First-principles data

compound  space group  theory  conduction-band effective mass [mₑ]
wurtzite MgTe  P63mc  DFT (PBE)  0.17